First-principles data

Q: What does HSE06 give for a substitutional Mn impurity at the Hf site in ordered Hf0.5Zr0.5O2 (space group Pc, #7) (polar orthorhombic phase, Hf and Zr in alternate (001) planes, charge -1, spin 2, about C1 symmetry, nucleus: Zr with 7 O at 2.04 to 2.25 Å, 3.37 Å from the atom with the most spin) (remark: hardly checked against measurements for such a metal; the isotropic part lacks core polarization)?
A: The ⁹¹Zr anisotropic hyperfine coupling constant b (A∥ = a + 2b) is -0.28 MHz.

Task: estimate the PBEsol on HSE06 geometries result for Cl on O's site next to Mg on Zr's site in monoclinic ZrO2 (space group P21/c) (charge -2, spin 1/2, on the O site with 3 Zr at a mean 2.09 Å, about C1 symmetry, nucleus: Zr with 7 O at 2.07 to 2.27 Å, 3.18 Å from the atom with the most spin) (remark: hardly checked against measurements for such a metal; the orbital term is left out, and may be large; the isotropic part lacks core polarization).
Answer: ⁹¹Zr anisotropic hyperfine coupling constant b (A∥ = a + 2b) -6.54 MHz

Task: estimate the r2SCAN on HSE06 geometries result for a N monovacancy neighboring a substitutional Zr impurity at the Al site in wurtzite AlN (space group P63mc, #186) (charge +1, spin 1/2, about Cs symmetry, nucleus: Zr with 4 N at 2.04 to 2.79 Å, part of the defect and with the most spin) (remark: hardly checked against measurements for such a metal; the orbital term is left out, and may be large; the isotropic part lacks core polarization; in a test radical the isotropic part was over 25% off the all-electron value).
Answer: ⁹¹Zr anisotropic hyperfine coupling constant b (A∥ = a + 2b) 15.5 MHz